Compound, Symmetry, Case, Functional, Density of electronic states g(E) within roughly 0.2 eV on either side of the Fermi level [states/eV per atom]
WRh2Cu, I4/mmm, "(100) surface, 7.7 Å film", DFT-PBEsol, 1.034